Calculated properties

Mo$_{2}$Zr$_{5}$ (space group I4/mmm) / HSE03 / density of states within about 0.2 eV of the Fermi level 0.998 states/eV per atom